Calculations on an N dangling bond (backed by two Si) near the interface of Si3N4 on Si(001) (0.0 Å into the Si from interface 2, total charge -1, reaction: N-H + H in a bond of the channel → bare N + H2) with r2SCAN (remark: one path at one site in one model; the bonds that change differ from those named; not checked against measurements) yield an energy of the initial state relative to the neutral dangling bond alone, H2 in the gas and an electron at the conduction edge of Si of -0.99 eV and an energy of the transition state relative to the neutral dangling bond alone, H2 in the gas and an electron at the conduction edge of Si of 0.20 eV.